orthorhombic CsPbBr$_3$, +1.6% uniaxial strain along [001] by r²SCAN → strain energy 0.538 meV/atom, σ (uniaxial, tension positive) 0.272 GPa
trigonal InAl$_3$N$_4$ (P3m1), +2.4% biaxial strain in the (0001) plane by LDA → strain energy 14.86 meV/atom, avg. in-plane stress (+ = tension) 8.467 GPa
trigonal Mg$_2$CdO$_3$ (P-3m1), +1.6% biaxial strain in the (10-10) plane by PET-MAD-S 1.6 (machine-learned potential) → strain energy 5.100 meV/atom, avg. in-plane stress (+ = tension) 4.749 GPa
rhombohedral CdAlSbSe (R3m), -3.6% biaxial strain in the (0001) plane, other dimensions held by PET-OMat-S (machine-learned potential) → strain energy 28.07 meV/atom, avg. in-plane stress (+ = tension) -4.499 GPa
monoclinic Ag$_2$BiAsO$_6$ (C2), +1.2% uniaxial strain along [100] by r²SCAN → strain energy 0.831 meV/atom, σ (uniaxial, tension positive) 1.641 GPa
cubic Zr$_3$MnO (Pm-3m), -2% uniaxial strain along [110] by PBEsol+U (remark: doubtful) → strain energy 3.394 meV/atom, σ (uniaxial, tension positive) -2.988 GPa
trigonal MoPt$_2$Au$_2$ (P-3m1), +2% uniaxial strain along [1-100] by EAM (force field) → strain energy 1.761 meV/atom, σ (uniaxial, tension positive) 1.784 GPa
cubic Ba$_2$GaNbO$_6$ (Fm-3m), +1.5% biaxial strain in the (111) plane by r2SCAN+D3(BJ)-ATM → strain energy 6.614 meV/atom, avg. in-plane stress (+ = tension) 5.299 GPa
tetragonal InAl$_2$P$_2$As (I-4m2), -1.5% biaxial strain in the (110) plane by r2SCAN+D4 → strain energy 3.883 meV/atom, avg. in-plane stress (+ = tension) -1.845 GPa
monoclinic Mg$_2$BrI$_3$ (Pm), -1.5% uniaxial strain along [010] by LDA → strain energy 1.062 meV/atom, σ (uniaxial, tension positive) -0.758 GPa
orthorhombic Ga$_3$NP$_2$ (Imm2), +1.6% biaxial strain in the (001) plane, other dimensions held by r²SCAN → strain energy 6.424 meV/atom, avg. in-plane stress (+ = tension) 3.718 GPa
monoclinic Ag$_3$Cd$_2$BiO$_6$ (C2/m), -3% biaxial strain in the (010) plane, other dimensions held by MACE-MPA-0 (machine-learned potential) → strain energy 22.43 meV/atom, avg. in-plane stress (+ = tension) -7.693 GPa
orthorhombic InAl$_2$N$_3$ (Imm2), +1.2% biaxial strain in the (001) plane by r²SCAN → strain energy 2.437 meV/atom, avg. in-plane stress (+ = tension) 2.822 GPa
delafossite LaCuO2 (R-3m), -1.2% biaxial strain in the (0001) plane by r²SCAN → strain energy 2.821 meV/atom, avg. in-plane stress (+ = tension) -2.110 GPa
monoclinic In$_2$BiSbS$_2$ (Cm), -3% uniaxial strain along [010], other dimensions held by r2SCAN+D3(BJ) → strain energy 6.371 meV/atom, σ (uniaxial, tension positive) -2.348 GPa
AlN (Fm-3m), +3.6% shear strain between [110] and [001] by PBEsol → strain energy 10.47 meV/atom, shearing stress 11.28 GPa
Rb2TiCl4Br2 (I4/mmm), +0.8% biaxial strain in the (001) plane by r2SCAN+rVV10 → strain energy 0.258 meV/atom, avg. in-plane stress (+ = tension) 0.182 GPa
beta-GaS (P63/mmc), -1.5% uniaxial strain along [0001] by rev-vdW-DF2 → strain energy 0.773 meV/atom, σ (uniaxial, tension positive) -0.515 GPa
rhombohedral graphite (C) (R-3m), -1% uniaxial strain along [11-20] by GFN1-xTB (tight binding) → strain energy 2.907 meV/atom, σ (uniaxial, tension positive) -10.97 GPa
tetragonal K$_2$CdSnS$_4$ (I-42m), +1% biaxial strain in the (110) plane by LDA → strain energy 1.047 meV/atom, avg. in-plane stress (+ = tension) 0.702 GPa
β-InSe, +1% uniaxial strain along [11-20] by PET-OMAD-S+D3(BJ) (machine-learned potential) → strain energy 0.389 meV/atom, σ (uniaxial, tension positive) 0.477 GPa
cubic Ca$_3$AlO (Pm-3m), +0.5% uniaxial strain along [110] by MACE-MPA-0 (machine-learned potential) → strain energy 0.138 meV/atom, σ (uniaxial, tension positive) 0.384 GPa
hexagonal AgF (P6$_3$/mmc), -2.4% biaxial strain in the (0001) plane by PET-OMat-S (machine-learned potential) → strain energy 1.771 meV/atom, avg. in-plane stress (+ = tension) -0.825 GPa
rhombohedral BaCaS$_2$ (R-3m), +1.6% biaxial strain in the (0001) plane by LAK → strain energy 4.044 meV/atom, avg. in-plane stress (+ = tension) 1.423 GPa